[HISS] monoclinic GaAl3N3P (space group Cm), +3% biaxial strain in the (010) plane: E_strain = 23.36 meV atom⁻¹, mean in-plane normal stress in the tension-positive convention = 9.558 GPa
[DFT (PBEsol)] triclinic AlGaNP (space group P1), +2.25% uniaxial strain along [100]: E_strain = 2.731 meV atom⁻¹, σ (uniaxial, tension positive) = 2.924 GPa
[DFT (r2SCAN)] monoclinic HgTl2PbCl4 (space group C2/m), -2% biaxial strain in the (100) plane: E_strain = 1.936 meV atom⁻¹, mean in-plane normal stress in the tension-positive convention = -0.502 GPa
[PET-MAD-S 1.6 (machine-learned potential)] V7Cr (space group I4/mmm), +3% biaxial strain in the (001) plane, other dimensions held: E_strain = 23.58 meV atom⁻¹, mean in-plane normal stress in the tension-positive convention = 9.426 GPa
[rigid-ion Morse (force field)] orthorhombic Mg3ZnO4 (space group Pmmm), +2.4% biaxial strain in the (001) plane: E_strain = 11.28 meV atom⁻¹, mean in-plane normal stress in the tension-positive convention = 7.746 GPa
[DFT-LDA] monoclinic CdZn2Te3 (space group Cc), -0.75% biaxial strain in the (001) plane: E_strain = 0.985 meV atom⁻¹, mean in-plane normal stress in the tension-positive convention = -0.725 GPa
[DFT (r2SCAN)] tetragonal sodium gallate (NaGaO2) (space group I-42d), -3% biaxial strain in the (100) plane: E_strain = 10.43 meV atom⁻¹, mean in-plane normal stress in the tension-positive convention = -4.511 GPa
[PET-MAD-S 1.6+D3(BJ) (machine-learned potential)] tetragonal aluminum nitride (AlN) (space group P42/mnm), +1% biaxial strain in the (110) plane: E_strain = 2.804 meV atom⁻¹, mean in-plane normal stress in the tension-positive convention = 4.183 GPa
[DFT (PBEsol)] tetragonal MgAlIn2 (space group I-4m2), +3% biaxial strain in the (001) plane (remark: doubtful): E_strain = 5.573 meV atom⁻¹
[DFT (PBEsol)] HfTiN2O (space group I4mm), -0.8% biaxial strain in the (110) plane: E_strain = 2.488 meV atom⁻¹, mean in-plane normal stress in the tension-positive convention = -3.062 GPa
[PET-OMat-S (machine-learned potential)] monoclinic V2Au (space group C2/m), -1.6% uniaxial strain along [001]: E_strain = 0.971 meV atom⁻¹, σ (uniaxial, tension positive) = -1.373 GPa
[DFT (PBEsol)] ThCdNAs (space group R-3m), -0.75% uniaxial strain along [11-20]: E_strain = 0.455 meV atom⁻¹, σ (uniaxial, tension positive) = -0.958 GPa